First-principles data

crystal & space group & case & functional & remark & result \\
\hline
Al$_{5}$Nb & Amm2 & - & PET-OMAD-S (machine-learned potential) & - & lowest optical phonon at the zone centre (negative if imaginary) 127.6 cm⁻¹ \\
In$_{5}$Sn & Cmmm & - & PBEsol & - & lowest optical phonon at the zone centre (negative if imaginary) 21.40 cm⁻¹; electron-phonon coupling constant λ 1.177; electrons' mean free path at 300 K 6.071 nm \\
A15 W & - & +1% axial strain along [110] at fixed cross-section & r2SCAN & without LO-TO splitting & top optical phonon 246 cm⁻¹ \\
AlGaInN$_{4}$Y & Pm & - & BLYP & doubtful: it includes the strain energy of another functional's geometry & energy of formation -0.72 eV per atom \\